First-principles data

crystal  system  functional  remark  shortest bond from adsorbate Mo to surface F [Å]  shortest hydrogen bond (N-H···Cl, from the surface's H to the acceptor) [Å]  largest change in Mo-Cl bond length on adsorption [Å]  largest change in Mo-O bond length on adsorption [Å]
MoO2Cl2 on AlN(10-10) capped by one F per surface Al and one H per surface N  coverage 1.08 × 10¹⁴ cm⁻², molecular state  r2SCAN+rVV10  -  2.43  2.46  0.102  -0.007
MoO2Cl2 on GaN(10-10) capped by one F per surface Ga and one H per surface N  coverage 1.01 × 10¹⁴ cm⁻², molecular state  r2SCAN+rVV10  at best metastable, as a reacted form is lower in r2SCAN+rVV10  2.37  2.45  0.113  -0.006